Calculated properties

Formula & Symmetry & System & lab value & Functional & Result \\
\hline
ramsdellite-type titanium(IV) oxide & - & Ti-site Zn (Zn$_\text{Ti}$), site fraction 1/8 & undoped TiO2 (phase not stated): band gap = 3.0 eV (298 K) & DD-RSH-CAM & calculated widest gap in the density of states around E$_F$ 3.165 eV; calculated ε(lowest unoccupied) − ε(highest occupied) 3.165 eV; M$_{tot}$ per cell 2 Bohr magnetons; maximum atom-resolved spin moment 0.753 Bohr magnetons \\
AuIn$_3$SbSn & No. 25 & Sn-site Ge (Ge$_\text{Sn}$), site fraction 1/4 & - & r2SCAN+D3(BJ)-ATM+SOC & N(E) within ~0.4 eV of E$_F$ 0.446 states/eV per atom \\
CKN$_6$O$_2$ & No. 2 & (010)-oriented surface, slab thickness = 12.1 Å & - & MS1 & CBM depth below vacuum 3.10 eV \\
Al$_4$CoCu$_2$ & No. 12 & - & - & PBEsol & N(E) within ~0.2 eV of E$_F$ 0.506 states/eV per atom \\
BaMo$_3$Se$_3$ & No. 176 & (0001)-oriented surface, slab thickness = 11.2 Å & - & r²SCAN & N(E) within ~0.2 eV of E$_F$ 0.507 states/eV per atom \\
CoSSe & No. 198 & (001)-oriented surface, slab thickness = 5.6 Å & - & PBEsol & valence band maximum below the vacuum level 4.84 eV \\
Ga$_{12}$Sc$_3$Zr & No. 123 & neutral vacancy on the Ga sublattice (V$_\text{Ga}$) (site 3 of 5), 32-atom supercell, referenced to the pure elements & - & PET-OMAD-S (machine-learned potential) & E$_f$ 0.83 eV \\
OTi$_3$Zn$_2$ & - & (001) film, thickness ≈ 8 Å, indices referred to the ordered cell, Cr substituted for the outermost Ti & - & PBEsol & total magnetic moment per atom 0.21 μB/atom \\
La$_2$NiPt$_3$Si$_4$ & No. 115 & - & - & PBEsol & N(E) within ~0.4 eV of E$_F$ 0.548 states/eV per atom \\
In$_2$Pt$_9$W & No. 123 & Pt-site Zn (Zn$_\text{Pt}$) (site 1 of 4), 5.56% Zn doping & - & r2SCAN-L & N(E) within ~0.4 eV of E$_F$ 0.516 states/eV per atom \\
Al$_2$B$_2$Fe & No. 127 & - & - & PBEsol+DMFT & largest screened d-shell local moment in the paramagnetic phase 0.252 Bohr magnetons; maximum instantaneous local moment of a d shell 1.636 Bohr magnetons \\
PdSr & No. 12 & - & - & LDA & N(E) within ~0.4 eV of E$_F$ 0.615 states/eV per atom \\
Ag3Cu2 & P4mm & - & - & HSE06 & N(E) within ~0.2 eV of E$_F$ 0.245 states/eV per atom \\
Os$_2$PuSi$_2$ & No. 139 & (100)-oriented surface, slab thickness = 4.1 Å & - & PBEsol+SOC & N(E) within ~0.2 eV of E$_F$ 1.784 states/eV per atom; maximum atom-resolved spin moment 4.504 Bohr magnetons; max. abs. orbital moment on a single atom 2.601 Bohr magnetons \\
Bi & P63/mmc & (11-20) surface, 10.7 Å film & Bi (phase not stated): mean surface energy = 0.5 J/m² (513 K) & GAM & E$_{surf}$ 0.18 J/m^2 \\
CoSn2 & I4/mcm & Na substituting for Co, 1 in 8 & - & HSE06 & energy of substitution 1.01 eV \\